Calculated properties

Calculations on bare ZrN(100) with r2SCAN+rVV10 (remark: the program warned about an electronic state) yield a d-band centroid of outermost-layer Zr measured from the Fermi level of 1.39 eV.